{"formula": "ZnMnCr4S8", "sg": "F-43m, #216", "xc": "r2SCAN", "magnetic Curie temperature [K]": 59, "magnetic transition temperature from mean-field theory (MFT) [K]": 138, "TCW [K]": 55, "energy span of the magnon dispersion [meV]": 43, "stiffness constant D in the magnon dispersion E = Dq² [meV Å²]": 44, "micromagnetic exchange stiffness [pJ/m]": 0.48}
{"formula": "RhPt6Au", "sg": "C2/m, #12", "xc": "r2SCAN", "magnetic Curie temperature [K]": 361, "magnetic transition temperature from mean-field theory (MFT) [K]": 495, "TCW [K]": 457, "energy span of the magnon dispersion [meV]": 768}